At the PBE+D3(BJ) level, TiPtSe4 (P-3m1) shows a unit-cell parameter a of 3.645 angstrom, a lattice parameter c of 21.59 angstrom, a density of 7.472 g/cm³ and an average nearest-neighbor distance of 2.537 angstrom.
According to DFT-PBEsol, La2NiMnS6 (Fm-3m) (at 5 GPa) has a volume per atom of 17.6 Å³/atom.